Simulation summary

1. gas-phase ion-pair formation e⁻ + CoCp(C4H6) → CoCp⁻ + 1,3-C4H6⁺ + e⁻, ligand: butadiene: ωB97M-V//ωB97X-D3(BJ) (remark: not checked against measurements; the double hybrid and the other functionals disagree; a structure keeps a stray imaginary mode) thermochemical threshold at 0 K 10.25 eV
2. gas-phase dissociative electron attachment e⁻ + SbMe2(NiPr2) → SbMe(NiPr2) + CH3⁻: ωB97M-V//ωB97X-D3(BJ) (remark: not checked against measurements) thermochemical threshold at 0 K 2.43 eV
3. gas-phase ion-pair formation e⁻ + CoH(iPr-amd) → Co(iPr-amd)⁺ + H⁻ + e⁻, iPr-amd: N,N'-diisopropylacetamidinato: r²SCAN-D4//ωB97X-D3(BJ) (remark: not checked against measurements) thermochemical threshold at 0 K 8.08 eV
4. F⁺ fragment ion production via e⁻ + CF3CHFCF3 → CF3CHCF3 + F⁺ + 2e⁻ in the gas phase, parent molecule: 1,1,1,2,3,3,3-heptafluoropropane: CCSD(T)//ωB97X-D3(BJ) thermochemical threshold at 0 K 21.98 eV
5. gas-phase dipolar dissociation WCl5(NiPr2) + e⁻ → WCl5⁻ + NiPr2⁺ (rearranged) + e⁻: PBE0-D3(BJ)//ωB97X-D3(BJ) (remark: not checked against measurements) thermochemical threshold at 0 K 3.18 eV
6. gas-phase EI dissociative ionization Y(CHMe2)Cl2 + e⁻ → YCl2 + Me2CH⁺ + 2 e⁻: PBE0-D3(BJ)//ωB97X-D3(BJ) (remark: not checked against measurements) thermochemical threshold at 0 K 9.87 eV
7. the gas-phase ion-pair formation e⁻ + Co(vtms)(CO)(NO) → Co(vtms)(CO)⁺ + NO⁻ + e⁻, vtms: vinyltrimethylsilane: ωB97M-V//ωB97X-D3(BJ) (remark: not checked against measurements; spin-contaminated) thermochemical threshold at 0 K 7.46 eV
8. gas-phase dissociative ionization e⁻ + SbH2(NEt2) → SbH(NEt2) + H⁺ + 2 e⁻: CCSD(T)//ωB97X-D3(BJ) (remark: not checked against measurements) thermochemical threshold at 0 K 16.22 eV
9. gas-phase dissociative electron attachment e⁻ + SbCl3(SMe2) → SbCl2(SMe2)⁻ (as loosely held pieces) + Cl: CCSD(T)//ωB97X-D3(BJ) (remark: not checked against measurements; a ground state's spin is unsure) thermochemical threshold at 0 K 1.48 eV
10. gas-phase ion-pair formation e⁻ + PGMEA → CH3CHOC(O)CH3⁺ + CH2OMe⁻ (rearranged) + e⁻, parent molecule: 1-methoxy-2-propyl acetate: CCSD(T)//ωB97X-D3(BJ) (remark: not checked against measurements) thermochemical threshold at 0 K 8.46 eV
11. gas-phase dissociative ionization e⁻ + Hf(GeH3)(NMe2)3 → Hf(NMe2)3⁺ + GeH3 + 2 e⁻: B2GP-PLYP-D3(BJ)//ωB97X-D3(BJ) (remark: not checked against measurements) thermochemical threshold at 0 K 8.48 eV
12. the gas-phase dissociative ionization e⁻ + SeH(hmds) → Se(hmds) + H⁺ + 2 e⁻, hmds: bis(trimethylsilyl)amido: ωB97M-V//ωB97X-D3(BJ) (remark: not checked against measurements) thermochemical threshold at 0 K 16.25 eV
13. gas-phase ion-pair formation e⁻ + Ti(CH2tBu)Cl3 → TiCl3⁻ + CH2tBu⁺ (rearranged) + e⁻: r²SCAN-D4//ωB97X-D3(BJ) (remark: not checked against measurements) thermochemical threshold at 0 K 6.83 eV
14. reaction Mn(CF3)(CO)5(g) + e⁻ → Mn(CF3)(CO)4⁻(g) + CO⁺(g) + e⁻: r²SCAN-D4//ωB97X-D3(BJ) (remark: not checked against measurements) thermochemical threshold at 0 K 12.71 eV
15. gas-phase dissociative electron attachment e⁻ + Zr(NMe2)3(OSiH3) → Zr(NMe2)2(OSiH3) + NMe2⁻: PBE0-D3(BJ)//ωB97X-D3(BJ) (remark: not checked against measurements) thermochemical threshold at 0 K 3.24 eV
16. gas-phase dissociative electron attachment e⁻ + W(CO)4(NMe3) → W(CO)3(NMe3)⁻ + CO: ωB97M-V//ωB97X-D3(BJ) (remark: not checked against measurements) thermochemical threshold at 0 K 0.95 eV
17. gas-phase dissociative electron attachment e⁻ + ScCp2(SH) → ScCp2⁻ + SH: PBE0-D3(BJ)//ωB97X-D3(BJ) (remark: not checked against measurements; a ground state's spin is unsure) thermochemical threshold at 0 K 3.70 eV
18. gas-phase dissociative ionization e⁻ + ScCl2(NHtBu) → ScCl2⁺ + NHtBu + 2 e⁻: ωB97M-V//ωB97X-D3(BJ) (remark: not checked against measurements) thermochemical threshold at 0 K 11.30 eV
19. gas-phase dissociative electron attachment e⁻ + W(O)Et4 → WEt4⁻ (rearranged) + O: B2GP-PLYP-D3(BJ)//ωB97X-D3(BJ) (remark: not checked against measurements) thermochemical threshold at 0 K 6.69 eV
20. gas-phase dissociative ionization e⁻ + MgCp(CF3) → MgCp⁺ + CF3 + 2 e⁻: PBE0-D3(BJ)//ωB97X-D3(BJ) (remark: not checked against measurements) thermochemical threshold at 0 K 9.37 eV
21. gas-phase ion-pair formation e⁻ + Y(NH2)(NEtMe)2 → Y(NH2)(NEtMe)⁻ + NEtMe⁺ (rearranged) + e⁻: ωB97M-V//ωB97X-D3(BJ) (remark: not checked against measurements) thermochemical threshold at 0 K 8.05 eV
22. gas-phase dissociative ionization e⁻ + S(OH)(OtBu) → S(OtBu)⁺ (as loosely held pieces) + OH + 2 e⁻: r²SCAN-D4//ωB97X-D3(BJ) (remark: not checked against measurements) thermochemical threshold at 0 K 10.61 eV
23. the gas-phase dissociative electron attachment e⁻ + Zr(vinyl)(NMe2)3 → Zr(NMe2)3⁻ + C2H3: r²SCAN-D4//ωB97X-D3(BJ) (remark: not checked against measurements) thermochemical threshold at 0 K 3.24 eV
24. the gas-phase dissociative electron attachment e⁻ + Pt(CO)3(SMe2) → Pt(CO)2(SMe2)⁻ + CO: ωB97M-V//ωB97X-D3(BJ) (remark: not checked against measurements) thermochemical threshold at 0 K 0.32 eV
25. gas-phase dissociative electron attachment e⁻ + LaCl3(PMe3) → LaCl3⁻ + PMe3: PBE0-D3(BJ)//ωB97X-D3(BJ) (remark: not checked against measurements) thermochemical threshold at 0 K -0.12 eV
26. gas-phase dissociative ionization e⁻ + GaMe2(NEtMe) → GaMe2⁺ + NEtMe + 2 e⁻: CCSD(T)//ωB97X-D3(BJ) (remark: not checked against measurements) thermochemical threshold at 0 K 9.51 eV
27. dissociative electron attachment to gas-phase HfCl3(O2CH) forming O2CH⁻ and HfCl3: CCSD(T)//ωB97X-D3(BJ) (remark: not checked against measurements) thermochemical threshold at 0 K 2.21 eV
28. gas-phase dissociative ionization e⁻ + Ge(OH)(iPr-amd) → Ge(iPr-amd)⁺ + OH + 2 e⁻, iPr-amd: N,N'-diisopropylacetamidinato: ωB97M-V//ωB97X-D3(BJ) (remark: not checked against measurements) thermochemical threshold at 0 K 9.61 eV
29. gas-phase dissociative electron attachment e⁻ + BMe2(Me-amd) → BMe2⁻ + Me-amd, Me-amd: N,N'-dimethylacetamidinato: PBE0-D3(BJ)//ωB97X-D3(BJ) (remark: not checked against measurements) thermochemical threshold at 0 K 5.14 eV
30. gas-phase dissociative ionization e⁻ + Se(NHMe)(NEtMe) → Se(NHMe)⁺ + NEtMe + 2 e⁻: r²SCAN-D4//ωB97X-D3(BJ) (remark: not checked against measurements) thermochemical threshold at 0 K 9.73 eV
31. gas-phase dissociative electron attachment e⁻ + AlMe2(hmds) → AlMe2⁻ + hmds, hmds: bis(trimethylsilyl)amido: r²SCAN-D4//ωB97X-D3(BJ) (remark: not checked against measurements) thermochemical threshold at 0 K 3.87 eV
32. gas-phase dissociative electron attachment e⁻ + VH(NHMe)3 → VH(NHMe)2 + NHMe⁻: r²SCAN-D4//ωB97X-D3(BJ) (remark: not checked against measurements) thermochemical threshold at 0 K 2.94 eV